AMSET (r²SCAN's bands fitted to HSE06's, with spin-orbit coupling) predicts that MoSeS (P6_3mc) (temperature: 300, bands: hse06, carriers: holes, doping: 19) has a rate at which polar phonons scatter holes in the pure crystal at 300 K of 1.7 per ps and a Seebeck coefficient with 10¹⁹ holes per cm³ at 300 K by AMSET of 289 μV/K.